{"formula": "CoFe5", "sg": "Amm2, #38", "xc": "HSE06", "electronic DOS in a window of about ±0.2 eV centered on the Fermi energy [states/eV per atom]": 0.438, "spin polarization near the Fermi level [%]": -55.19, "largest local magnetic moment (spin contribution) [Bohr magnetons]": 2.962}
{"formula": "Ta2Al3", "sg": "C2/m", "xc": "PBEsol", "electronic DOS in a window of about ±0.2 eV centered on the Fermi energy [states/eV per atom]": 0.441}
{"formula": "STeTi", "sg": "P3m1, #156", "case": "biaxially strained by +2.4% in the (0001) plane", "xc": "HSE03", "electronic DOS in a window of about ±0.2 eV centered on the Fermi energy [states/eV per atom]": 0.232}
{"formula": "Pd3Se4", "sg": "C2/m", "case": "-1.5% uniaxial strain along [100]", "xc": "r²SCAN", "electronic DOS in a window of about ±0.2 eV centered on the Fermi energy [states/eV per atom]": 0.449}
{"formula": "CdGaPTe", "sg": "R3m, #160", "xc": "MS-PBEl", "electronic DOS in a window of about ±0.2 eV centered on the Fermi energy [states/eV per atom]": 0.052}
{"formula": "Cu2InGa4", "sg": "C2/m", "xc": "vdW-DF-cx", "electronic DOS in a window of about ±0.2 eV centered on the Fermi energy [states/eV per atom]": 0.321}
{"formula": "Ge2HfNb", "sg": "P-6m2, #187", "case": "at 5 gigapascals", "xc": "WC", "electronic DOS in a window of about ±0.2 eV centered on the Fermi energy [states/eV per atom]": 0.519, "Fermi-surface average of v_F [10⁵ m/s]": 5.180}
{"formula": "Co2Ir3Mo", "sg": "P-6m2, #187", "xc": "PBEsol", "electronic DOS in a window of about ±0.2 eV centered on the Fermi energy [states/eV per atom]": 0.985, "spin polarization near the Fermi level [%]": -6.81, "largest local magnetic moment (spin contribution) [Bohr magnetons]": 1.587}
{"formula": "TiPt3SiGe", "sg": "P-6m2", "xc": "mBEEF", "electronic DOS in a window of about ±0.2 eV centered on the Fermi energy [states/eV per atom]": 0.472, "spin polarization near the Fermi level [%]": 28.26, "largest local magnetic moment (spin contribution) [Bohr magnetons]": 0.578}
{"formula": "ZrTaNb", "sg": "P3m1", "xc": "WC", "electronic DOS in a window of about ±0.2 eV centered on the Fermi energy [states/eV per atom]": 1.397, "Fermi-surface average of v_F [10⁵ m/s]": 2.881}
{"formula": "platinum (Pt)", "measured": "shear modulus 63.12 GPa (298 K, quasi-isotropic), Young's modulus 170 GPa (polycrystal, wire), C11 347 GPa (cubic, single crystal, 298 K), C12 251 GPa (fcc)", "xc": "LDA", "electronic DOS in a window of about ±0.2 eV centered on the Fermi energy [states/eV per atom]": 1.750, "Fermi-surface average of v_F [10⁵ m/s]": 4.418, "G_VRH [GPa]": 73.05, "Young's modulus (Voigt–Reuss–Hill average) [GPa]": 202.8, "elastic constant C11 [GPa]": 373.1, "elastic constant C12 [GPa]": 265.5}
{"formula": "MoPt3Si5", "sg": "P3m1, #156", "xc": "r²SCAN", "electronic DOS in a window of about ±0.2 eV centered on the Fermi energy [states/eV per atom]": 0.443}